DFT results

Within r²SCAN+rVV10, an isolated sheet of SnMgO2 in Pmm2 (2 ML) is found to have a calculated lowest direct band-gap energy E_dir of 1.804 eV.
Within v2-sregTM, Hg substituting for In (site 3 of 3) in Ga2In5Sb7 in F222 (sublattice concentration 1/15) is found to have an electronic density of states near the Fermi level (within about 0.4 eV) of 0.419 states/eV per atom.
Within DFT (r2SCAN), a neutral Si vacancy defect in NbCaSi2O7 in C2 (cell size N_atoms = 33) is found to have a mean radial shift ⟨Δr⟩ of the defect's first neighbours (negative if inward) of 0.324 Å and a maximum host-atom displacement of 0.638 Å.
The (010) surface of Rh2Ni in Pmmn (9.2 Å film) was studied in hybrid DFT (HSE06) (remark: doubtful: it includes the strain energy of another functional's geometry), where its surface energy γ equals 2.03 J/m².